According to binary-encounter-Bethe (BEB) theory on Hartree-Fock orbitals with an ωB97M-V threshold, gaseous nPrCHO (name: butanal) (remark: not checked against measurements) has a total electron impact ionisation cross-section at 10 eV of 0.00859 Å², a total electron impact ionisation cross-section at 12 eV of 0.205 Å², a total electron impact ionisation cross-section at 15 eV of 0.860 Å², a total electron impact ionisation cross-section at 20 eV of 3.02 Å², a total electron impact ionisation cross-section at 30 eV of 6.72 Å² and a total electron impact ionisation cross-section at 50 eV of 10.1 Å². According to LAK, NaTl-type LiAl (r2SCAN-relaxed structure) has a ρ₀λ product (constant mean free path approximation) of 53.6 ×10⁻¹⁶ Ω m². According to DLPNO-CCSD(T)/CBS//B3LYP-D4 plus ωB97M-V/SMD solvation, F⁻-induced Si–Ge bond scission in the SiGe model cluster SiH₂(OH)-GeH₃ in water (3 additional explicit water molecules, 1 M etchant, associative mechanism) (remark: this method missed its lab check; rough, as its top isn't a saddle; ωB97M-V's barriers for Ge and SiGe are far above those from measured etch rates) has a Gibbs energy of activation at 25 °C taken as the largest increase from the reactants or any preceding minimum of 51.4 kJ mol⁻¹ and a log10 of the Eyring rate constant per bond (s⁻¹) at 25 °C and 1 M etchant of 3.8. According to r2SCAN-D4//ωB97X-D3(BJ), RuI → Ru + I (gas phase) (remark: not checked against measurements; includes a large, rough spin-orbit shift; an atom's spin-orbit lowering may be too small) has a 0 K bond dissociation energy of 2.66 eV. According to harmonic transition-state theory on rev-vdW-DF2, the reaction MoO(PhMe)* → Mo(PhMe)* + O* on Mo(110) (remark: this method missed its lab check on barriers; the saddle has no imaginary mode on a rigid slab) has a log10 of the forward rate coefficient in s⁻¹ at 200 °C of 4.5, a log10 of the forward rate coefficient in s⁻¹ at 300 °C of 6.0, a log10 of the forward rate coefficient in s⁻¹ at 400 °C of 7.1 and a log10 of the backward rate constant in site⁻¹ s⁻¹ at 300 °C and unit coverages of 4.7. At the r2SCAN+rVV10 level, the reaction ZrCl4 → ZrCl3* + Cl* (dissociative adsorption) on bare (1̄11) surface of monoclinic HfO₂ (1.31 nm² surface cell) shows a r(Zr-O), bond formed, in the product geometry of 1.95 Å and a r(Cl-Hf), bond formed, in the product geometry of 2.99 Å. According to ωB97M-V/C-PCM//B3LYP-D4, the aqueous cleavage of the Si-N bond of Si(NH2)(OH)2-NHSiH3 (a cluster model of silicon nitride) by water (helped by H3PO4) (3 further explicit waters, etchant at 1 mol/L, associative path) (remark: this method missed its lab check) has a free energy of the pre-reaction complex with respect to the isolated reactants at 25 °C of -13.1 kJ mol⁻¹, a ΔG‡(TS1) vs. separated reactants (Si–O formation, 25 °C) of 16.6 kJ mol⁻¹, a ΔG(INT1, adduct) at 25 °C relative to separated reactants of -7.6 kJ mol⁻¹, a free energy of the hydrogen-transfer transition state TS2 with respect to the isolated reactants at 25 °C of 9.5 kJ mol⁻¹, a second-intermediate free energy referenced to the free reactants (adduct, 25 °C) of 5.1 kJ mol⁻¹ and a relative Gibbs energy of the third transition state (hydrogen transfer, 25 °C, separated reactants = 0) of 6.7 kJ mol⁻¹. At the rev-vdW-DF2 level, F adatom on the Ir(111) surface with an initial F areal density of 7.8 nm⁻² (surface cell area 1.03 nm²) shows a net adsorbate charge (Bader partitioning of the electron density) of -0.50 e, an adsorbate-induced work function change of 0.20 eV and a highest harmonic vibrational frequency of the adsorbate of 537 cm-1.